Calculated properties

PBEsol run on GaIn2P3(11-20) (P3m1), slab thickness = 6.1 Å finished: ionization potential = 5.3 eV
HSEsol run on InSc2YN4(100) (I-4m2), slab thickness = 11.6 Å finished: ionization potential = 4.3 eV
PW91 run on Sc2GaN3(10-10) (P-3m1), slab thickness = 5.5 Å finished: ionization potential = 5.5 eV
r2SCAN run on Bi4Ca3BaS8F4, 2D form (remark: doubtful) finished: ionization potential = 5.2 eV
PBEsol+D3 run on zinc-blende GaN (F-43m), (110) surface, 7.9 Å film finished: ionization potential = 5.7 eV [lab value: GaN (P63mc): ionisation energy 7.5 eV (p-type; sum of electron affinity and band gap)]
HSE06@PBE run on AlGa2As3(010) (Imm2), slab thickness = 12.1 Å finished: ionization potential = 5.5 eV
PBEsol run on 2H-GaAs(10-10), slab thickness = 10.4 Å finished: ionization potential = 4.9 eV [lab value: GaAs (phase not stated): ionisation energy 5.47 eV (photothreshold)]
PBE run on ZnMgO2(100) (Pmn21), slab thickness = 5.0 Å finished: ionization potential = 5.7 eV
PBEsol run on SnGeSeTe(11-20) (R3m), slab thickness = 8.4 Å finished: ionization potential = 4.7 eV
PBEsol run on HfZrO4(100) (I-4m2), slab thickness = 8.0 Å finished: ionization potential = 6.8 eV
LDA run on 3R-MoSSe (R3m), 2D form, 1-layer (remark: doubtful) finished: ionization potential = 6.2 eV
vdW-DF run on α-quartz SiO2 (P3221), (0001) surface, 9.2 Å film finished: ionization potential = 8.6 eV [lab value: SiO2 (amorphous): ionisation energy 9.4 eV]